formula; space group; case; functional; remark; result
calcium zirconium hexafluoride; R-3; -; Hartree-Fock; -; computed smallest direct gap 18.51 eV
Cs3Au2Br; Immm; at 1 GPa; PET-OMat-S (machine-learned potential); without LO-TO splitting; top zone-centre optical mode 82 cm-1
Cu2InPd2Sn; I4mm; -; MACE-MPA-0 (machine-learned potential); without LO-TO splitting; top zone-centre optical mode 185 cm-1
In5GaSb6; C222; -; DFT-PBEsol; -; ΔEf -0.1 eV per atom